Task: estimate the PBEsol result for In<sub>2</sub>S (indium(I) sulfide) [P-3m1, #164].
Answer: minimum optical phonon frequency ω<sub>min</sub> at the Γ point (imaginary modes negative) 79.56 cm-1

Q: What does PBEsol give for LiTiPtAl [F-43m]?
A: The minimum optical phonon frequency ω<sub>min</sub> at the Γ point (imaginary modes negative) is 207.2 cm-1, the direction-averaged optical dielectric constant is 20.41, the lattice thermal conductivity (κ<sub>xx</sub> + κ<sub>yy</sub> + κ<sub>zz</sub>)/3 at 300 K is 20.15 W m-1 K-1, the directionally averaged lattice thermal conductivity at 300 K without isotope scattering is 20.80 W m-1 K-1, the polarization-averaged long-wavelength refractive index is 4.518 and the birefringence (n<sub>e</sub> − n<sub>o</sub>) is 0.000.

Task: estimate the r2SCAN+D3(BJ)-ATM result for CsScS2O8 [P-3m1].
Answer: minimum optical phonon frequency ω<sub>min</sub> at the Γ point (imaginary modes negative) -86.92 cm-1, direction-averaged optical dielectric constant 2.506, polarization-averaged long-wavelength refractive index 1.583 and birefringence (n<sub>e</sub> − n<sub>o</sub>) -0.037
Measurements on CsScS2O8 (trigonal, anhydrous alum type, P321) find a refractive index of 1.558 (single crystal, at 589 nm, in the basal plane).

Q: What does r²SCAN give for ScAg<sub>2</sub>F<sub>5</sub> [Immm, #71] (fixed Ag<sub>2</sub>AlF<sub>5</sub> cell)?
A: The minimum optical phonon frequency ω<sub>min</sub> at the Γ point (imaginary modes negative) is -174.1 cm-1, the direction-averaged optical dielectric constant is 2.978 and the polarization-averaged long-wavelength refractive index is 1.726.

Q: What does HSE12s give for Cd<sub>3</sub>BeSe<sub>2</sub>Te<sub>2</sub> [Pmm2, #25]?
A: The minimum optical phonon frequency ω<sub>min</sub> at the Γ point (imaginary modes negative) is 33.40 cm-1.

Task: estimate the PBEsol result for GdTaO4 [P2/c].
Answer: minimum optical phonon frequency ω<sub>min</sub> at the Γ point (imaginary modes negative) 105.7 cm-1

Task: estimate the HSE06 result for TiWCAs [P63mc].
Answer: minimum optical phonon frequency ω<sub>min</sub> at the Γ point (imaginary modes negative) 88.40 cm-1

Task: estimate the r²SCAN result for Y<sub>2</sub>RbCsO<sub>4</sub> [P-6m2, #187] (fixed CsRbLa<sub>2</sub>O<sub>4</sub> cell).
Answer: minimum optical phonon frequency ω<sub>min</sub> at the Γ point (imaginary modes negative) 35.67 cm-1, direction-averaged optical dielectric constant 3.591, polarization-averaged long-wavelength refractive index 1.895 and birefringence (n<sub>e</sub> − n<sub>o</sub>) -0.102

Task: estimate the PBEsol result for B19 PtMo (uniaxial [001] strain of +0.5%).
Answer: minimum optical phonon frequency ω<sub>min</sub> at the Γ point (imaginary modes negative) 96.28 cm-1

Q: What does PBEsol give for YLa<sub>2</sub>Mg [P4mm, #99] (biaxial ε<sub>∥</sub> = +1.6%, (001) plane)?
A: The minimum optical phonon frequency ω<sub>min</sub> at the Γ point (imaginary modes negative) is 64.85 cm-1.

Q: What does r²SCAN give for In3Ga2As2Bi3 [R3m] (on the lattice of In3Ga2As2Sb3)?
A: The minimum optical phonon frequency ω<sub>min</sub> at the Γ point (imaginary modes negative) is 18.66 cm-1.

Task: estimate the r²SCAN result for GaSbO<sub>4</sub> (gallium antimonate) [C2/m, #12].
Answer: minimum optical phonon frequency ω<sub>min</sub> at the Γ point (imaginary modes negative) 110.4 cm-1, direction-averaged optical dielectric constant 3.707 and polarization-averaged long-wavelength refractive index 1.925

Q: What does r²SCAN give for InIrHfMg [F-43m, #216]?
A: The minimum optical phonon frequency ω<sub>min</sub> at the Γ point (imaginary modes negative) is 76.02 cm-1.

Task: estimate the LDA result for AlPd<sub>3</sub> [Pm-3m, #221].
Answer: minimum optical phonon frequency ω<sub>min</sub> at the Γ point (imaginary modes negative) 131.3 cm-1

Q: What does PBEsol give for InFe<sub>6</sub>Si [P4/mmm, #123]?
A: The minimum optical phonon frequency ω<sub>min</sub> at the Γ point (imaginary modes negative) is 96.91 cm-1.

Task: estimate the PBEsol result for AlIr<sub>2</sub>TiY [I-4m2, #119].
Answer: minimum optical phonon frequency ω<sub>min</sub> at the Γ point (imaginary modes negative) 104.6 cm-1

Task: estimate the r²SCAN result for PtAgCsF<sub>6</sub> [P312, #149].
Answer: minimum optical phonon frequency ω<sub>min</sub> at the Γ point (imaginary modes negative) 18.29 cm-1, direction-averaged optical dielectric constant 2.272, polarization-averaged long-wavelength refractive index 1.507 and birefringence (n<sub>e</sub> − n<sub>o</sub>) -0.102

Task: estimate the Stillinger-Weber (force field) result for HgZnS2 [Pna21] (+2% biaxial strain in the (001) plane, other dimensions held).
Answer: minimum optical phonon frequency ω<sub>min</sub> at the Γ point (imaginary modes negative) 57.43 cm-1

Task: estimate the r2SCAN+D3(BJ) result for SnHfS<sub>2</sub>Te<sub>2</sub> [P3m1, #156] (+3% uniaxial deformation along [11-20], cell otherwise fixed).
Answer: minimum optical phonon frequency ω<sub>min</sub> at the Γ point (imaginary modes negative) 15.00 cm-1

Task: estimate the GFN1-xTB (tight binding) result for Al<sub>5</sub>PAs<sub>3</sub>Sb [Imm2, #44].
Answer: minimum optical phonon frequency ω<sub>min</sub> at the Γ point (imaginary modes negative) -29.26 cm-1

Task: estimate the PBEsol result for Hg<sub>3</sub>SSe<sub>2</sub> [P3m1, #156] (uniaxial [11-20] strain of -0.8%).
Answer: minimum optical phonon frequency ω<sub>min</sub> at the Γ point (imaginary modes negative) 16.21 cm-1

Q: What does PBEsol give for GaZnRhIr [F-43m, #216] (biaxial ε<sub>∥</sub> = +1.5%, (110) plane)?
A: The minimum optical phonon frequency ω<sub>min</sub> at the Γ point (imaginary modes negative) is 149.1 cm-1.

Q: What does PBEsol give for Pb<sub>3</sub>Ge<sub>2</sub>Si [P3m1, #156] (remark: metallic, and in good metals electrons carry most of the heat; the lattice part leaves out scattering by electrons, so may be too high)?
A: The minimum optical phonon frequency ω<sub>min</sub> at the Γ point (imaginary modes negative) is 27.05 cm-1, the lattice thermal conductivity (κ<sub>xx</sub> + κ<sub>yy</sub> + κ<sub>zz</sub>)/3 at 300 K is 12.47 W m-1 K-1, the 300 K lattice thermal conductivity (LTC) transverse to the c axis is 12.35 W m-1 K-1, the κ<sub>L</sub> along the c axis at 300 K is 12.71 W m-1 K-1 and the directionally averaged lattice thermal conductivity at 300 K without isotope scattering is 12.73 W m-1 K-1.

Q: What does PBEsol give for Tl<sub>3</sub>Pd<sub>2</sub> [P-3m1, #164]?
A: The minimum optical phonon frequency ω<sub>min</sub> at the Γ point (imaginary modes negative) is 62.50 cm-1.